formula & symmetry & method & result \\
\hline
LaSiH & Cmcm & r2SCAN & electrical resistivity due to phonon scattering at 300 K in the direction of highest conductivity, calculated with r²SCAN 24.28 μΩ cm; maximum-to-minimum directional resistivity ratio from the r²SCAN functional 1.96; phonon contribution to the resistivity at 77 K (Ziman formula, r2SCAN meta-GGA) 4.16 μΩ cm; temperature coefficient of resistivity (TCR) due to electron-phonon scattering at 300 K 0.422 % per K; Drude relaxation time at 300 K (r2SCAN) 20.4 fs; r2SCAN plasma frequency 2.64 eV \\
Th$_{3}$Si$_{5}$H & P$\bar{6}$2m & r2SCAN & electrical resistivity due to phonon scattering at 300 K in the direction of highest conductivity, calculated with r²SCAN 67.56 μΩ cm; maximum-to-minimum directional resistivity ratio from the r²SCAN functional 1.66; phonon contribution to the resistivity at 77 K (Ziman formula, r2SCAN meta-GGA) 13.39 μΩ cm; temperature coefficient of resistivity (TCR) due to electron-phonon scattering at 300 K 0.38 % per K; Drude relaxation time at 300 K (r2SCAN) 6.0 fs; r2SCAN plasma frequency 2.97 eV \\
BaPd2Cd2 & I4/mmm & r2SCAN & electrical resistivity due to phonon scattering at 300 K in the direction of highest conductivity, calculated with r²SCAN 10.55 μΩ cm; maximum-to-minimum directional resistivity ratio from the r²SCAN functional 2.01; phonon contribution to the resistivity at 77 K (Ziman formula, r2SCAN meta-GGA) 2.68 μΩ cm; phonon-limited (1/ρ)(dρ/dT) at T = 300 K from r2SCAN 0.34 % per K; Drude scattering time τ at 300 K 20.8 fs; r2SCAN plasma frequency 4.31 eV \\
B2 TiRu & Pm-3m & r2SCAN & electrical resistivity due to phonon scattering at 300 K in the direction of highest conductivity, calculated with r²SCAN 5.21 μΩ cm; maximum-to-minimum directional resistivity ratio from the r²SCAN functional 1; phonon contribution to the resistivity at 77 K (Ziman formula, r2SCAN meta-GGA) 0.47 μΩ cm; temperature coefficient of resistivity (TCR) due to electron-phonon scattering at 300 K 0.398 % per K; Drude relaxation time at 300 K (r2SCAN) 42.0 fs; r2SCAN plasma frequency 4.73 eV \\
Ti$_{3}$TcH$_{4}$ & P4/mmm & r2SCAN & electrical resistivity due to phonon scattering at 300 K in the direction of highest conductivity, calculated with r²SCAN 14.28 μΩ cm; maximum-to-minimum directional resistivity ratio from the r²SCAN functional 1.1; phonon contribution to the resistivity at 77 K (Ziman formula, r2SCAN meta-GGA) 1.27 μΩ cm; phonon-limited (1/ρ)(dρ/dT) at T = 300 K from r2SCAN 0.42 % per K; Drude relaxation time at 300 K (r2SCAN) 29.5 fs; r2SCAN plasma frequency 3.36 eV \\
Li$_{2}$PdSn & F$\bar{4}$3m & r2SCAN & electrical resistivity due to phonon scattering at 300 K in the direction of highest conductivity, calculated with r²SCAN 8.32 μΩ cm; maximum-to-minimum directional resistivity ratio from the r²SCAN functional 1; phonon contribution to the resistivity at 77 K (Ziman formula, r2SCAN meta-GGA) 1.45 μΩ cm; phonon-limited (1/ρ)(dρ/dT) at T = 300 K from r2SCAN 0.37 % per K; Drude relaxation time at 300 K (r2SCAN) 10.9 fs; r2SCAN plasma frequency 7.33 eV \\
LiPt$_{2}$Zn & Fm$\bar{3}$m & r2SCAN & electrical resistivity due to phonon scattering at 300 K in the direction of highest conductivity, calculated with r²SCAN 4.23 μΩ cm; maximum-to-minimum directional resistivity ratio from the r²SCAN functional 1; phonon contribution to the resistivity at 77 K (Ziman formula, r2SCAN meta-GGA) 0.82 μΩ cm; phonon-limited (1/ρ)(dρ/dT) at T = 300 K from r2SCAN 0.36 % per K; Drude relaxation time at 300 K (r2SCAN) 24.1 fs; r2SCAN plasma frequency 6.94 eV \\
Zr$_{3}$TiPb$_{2}$C$_{2}$ & P3m1 & r2SCAN & electrical resistivity due to phonon scattering at 300 K in the direction of highest conductivity, calculated with r²SCAN 15.47 μΩ cm \\
L12 TiZn$_{3}$ & Pm$\bar{3}$m & r2SCAN & electrical resistivity due to phonon scattering at 300 K in the direction of highest conductivity, calculated with r²SCAN 18.83 μΩ cm; maximum-to-minimum directional resistivity ratio from the r²SCAN functional 1; phonon contribution to the resistivity at 77 K (Ziman formula, r2SCAN meta-GGA) 2.69 μΩ cm; phonon-limited (1/ρ)(dρ/dT) at T = 300 K from r2SCAN 0.37 % per K; Drude relaxation time at 300 K (r2SCAN) 10.1 fs; r2SCAN plasma frequency 5.08 eV \\
YCuSi & P6$_{3}$/mmc & r2SCAN & electrical resistivity due to phonon scattering at 300 K in the direction of highest conductivity, calculated with r²SCAN 36.46 μΩ cm; maximum-to-minimum directional resistivity ratio from the r²SCAN functional 2.54; phonon contribution to the resistivity at 77 K (Ziman formula, r2SCAN meta-GGA) 6.20 μΩ cm; temperature coefficient of resistivity (TCR) due to electron-phonon scattering at 300 K 0.374 % per K; Drude relaxation time at 300 K (r2SCAN) 13.3 fs; r2SCAN plasma frequency 2.84 eV \\
MgRh$_{2}$Ga & Fm$\bar{3}$m & r2SCAN & electrical resistivity due to phonon scattering at 300 K in the direction of highest conductivity, calculated with r²SCAN 3.50 μΩ cm; maximum-to-minimum directional resistivity ratio from the r²SCAN functional 1; phonon contribution to the resistivity at 77 K (Ziman formula, r2SCAN meta-GGA) 0.52 μΩ cm; phonon-limited (1/ρ)(dρ/dT) at T = 300 K from r2SCAN 0.366 % per K; Drude relaxation time at 300 K (r2SCAN) 38.3 fs; r2SCAN plasma frequency 6.04 eV \\
ScCuP2 & P21/m & r2SCAN & electrical resistivity due to phonon scattering at 300 K in the direction of highest conductivity, calculated with r²SCAN 23.38 μΩ cm; maximum-to-minimum directional resistivity ratio from the r²SCAN functional 6.62; phonon contribution to the resistivity at 77 K (Ziman formula, r2SCAN meta-GGA) 3.89 μΩ cm; temperature coefficient of resistivity (TCR) due to electron-phonon scattering at 300 K 0.388 % per K; Drude relaxation time at 300 K (r2SCAN) 13.3 fs; r2SCAN plasma frequency 3.16 eV \\
Li$_{3}$Sn & Fm$\bar{3}$m & r2SCAN & electrical resistivity due to phonon scattering at 300 K in the direction of highest conductivity, calculated with r²SCAN 14.37 μΩ cm; maximum-to-minimum directional resistivity ratio from the r²SCAN functional 1; phonon contribution to the resistivity at 77 K (Ziman formula, r2SCAN meta-GGA) 2.25 μΩ cm; phonon-limited (1/ρ)(dρ/dT) at T = 300 K from r2SCAN 0.379 % per K; Drude relaxation time at 300 K (r2SCAN) 9.9 fs; r2SCAN plasma frequency 5.87 eV \\
Li$_{2}$Be$_{3}$Si & P6$_{3}$/mmc & r2SCAN & electrical resistivity due to phonon scattering at 300 K in the direction of highest conductivity, calculated with r²SCAN 10.12 μΩ cm; maximum-to-minimum directional resistivity ratio from the r²SCAN functional 1.72; phonon contribution to the resistivity at 77 K (Ziman formula, r2SCAN meta-GGA) 0.49 μΩ cm; temperature coefficient of resistivity (TCR) due to electron-phonon scattering at 300 K 0.514 % per K; Drude relaxation time at 300 K (r2SCAN) 45.3 fs; r2SCAN plasma frequency 2.77 eV \\
Ti$_{2}$ReGa & Fm$\bar{3}$m & r2SCAN & electrical resistivity due to phonon scattering at 300 K in the direction of highest conductivity, calculated with r²SCAN 39.16 μΩ cm; maximum-to-minimum directional resistivity ratio from the r²SCAN functional 1; phonon contribution to the resistivity at 77 K (Ziman formula, r2SCAN meta-GGA) 4.93 μΩ cm; phonon-limited (1/ρ)(dρ/dT) at T = 300 K from r2SCAN 0.379 % per K; Drude relaxation time at 300 K (r2SCAN) 19.4 fs; r2SCAN plasma frequency 2.54 eV \\
CaRh$_{2}$Si$_{2}$ & I4/mmm & r2SCAN & electrical resistivity due to phonon scattering at 300 K in the direction of highest conductivity, calculated with r²SCAN 8.04 μΩ cm; maximum-to-minimum directional resistivity ratio from the r²SCAN functional 1.63; phonon contribution to the resistivity at 77 K (Ziman formula, r2SCAN meta-GGA) 1.09 μΩ cm; phonon-limited (1/ρ)(dρ/dT) at T = 300 K from r2SCAN 0.40 % per K; Drude relaxation time at 300 K (r2SCAN) 21.4 fs; r2SCAN plasma frequency 4.59 eV \\
tetragonal LaC$_{2}$ & - & r2SCAN & electrical resistivity due to phonon scattering at 300 K in the direction of highest conductivity, calculated with r²SCAN 11.63 μΩ cm; maximum-to-minimum directional resistivity ratio from the r²SCAN functional 1.74; phonon contribution to the electrical resistivity at 77 K (Ziman formula) 2.25 μΩ cm; phonon-limited (1/ρ)(dρ/dT) at T = 300 K from r2SCAN 0.39 % per K; Drude relaxation time at 300 K (r2SCAN) 9.2 fs; r2SCAN plasma frequency 5.73 eV \\
Ca$_{2}$Pt$_{2}$Be & Immm & r2SCAN & electrical resistivity due to phonon scattering at 300 K in the direction of highest conductivity, calculated with r²SCAN 6.68 μΩ cm \\
MgBeSi & P4/nmm & r2SCAN & electrical resistivity due to phonon scattering at 300 K in the direction of highest conductivity, calculated with r²SCAN 32.46 μΩ cm; maximum-to-minimum directional resistivity ratio from the r²SCAN functional 1.61; phonon contribution to the resistivity at 77 K (Ziman formula, r2SCAN meta-GGA) 4.14 μΩ cm; temperature coefficient of resistivity (TCR) due to electron-phonon scattering at 300 K 0.40 % per K; Drude relaxation time at 300 K (r2SCAN) 10.2 fs; r2SCAN plasma frequency 3.59 eV \\
B2 PdBe & Pm-3m & r2SCAN & electrical resistivity due to phonon scattering at 300 K in the direction of highest conductivity, calculated with r²SCAN 10.08 μΩ cm; maximum-to-minimum directional resistivity ratio from the r²SCAN functional 1; phonon contribution to the resistivity at 77 K (Ziman formula, r2SCAN meta-GGA) 1.27 μΩ cm; phonon-limited (1/ρ)(dρ/dT) at T = 300 K from r2SCAN 0.40 % per K; Drude relaxation time at 300 K (r2SCAN) 9.1 fs; r2SCAN plasma frequency 7.30 eV \\
purple plague (AuAl2) & Fm-3m & r2SCAN & electrical resistivity due to phonon scattering at 300 K in the direction of highest conductivity, calculated with r²SCAN 5.99 μΩ cm; maximum-to-minimum directional resistivity ratio from the r²SCAN functional 1; phonon contribution to the resistivity at 77 K (Ziman formula, r2SCAN meta-GGA) 0.74 μΩ cm; phonon-limited (1/ρ)(dρ/dT) at T = 300 K from r2SCAN 0.389 % per K; Drude relaxation time at 300 K (r2SCAN) 13.7 fs; r2SCAN plasma frequency 7.72 eV \\
NiBe4Ge & F-43m & r2SCAN & electrical resistivity due to phonon scattering at 300 K in the direction of highest conductivity, calculated with r²SCAN 34.48 μΩ cm; maximum-to-minimum directional resistivity ratio from the r²SCAN functional 1; phonon contribution to the resistivity at 77 K (Ziman formula, r2SCAN meta-GGA) 4.02 μΩ cm; temperature coefficient of resistivity (TCR) due to electron-phonon scattering at 300 K 0.41 % per K; Drude relaxation time at 300 K (r2SCAN) 5.5 fs; r2SCAN plasma frequency 5.09 eV \\
antiperovskite Sc3InN & Pm-3m & r2SCAN & electrical resistivity due to phonon scattering at 300 K in the direction of highest conductivity, calculated with r²SCAN 21.49 μΩ cm \\
Li$_{2}$LaPd$_{2}$ & I4/mmm & r2SCAN & electrical resistivity due to phonon scattering at 300 K in the direction of highest conductivity, calculated with r²SCAN 15.72 μΩ cm; maximum-to-minimum directional resistivity ratio from the r²SCAN functional 1.03; phonon contribution to the resistivity at 77 K (Ziman formula, r2SCAN meta-GGA) 3.29 μΩ cm; phonon-limited (1/ρ)(dρ/dT) at T = 300 K from r2SCAN 0.352 % per K; Drude scattering time τ at 300 K 15.4 fs; r2SCAN plasma frequency 4.44 eV \\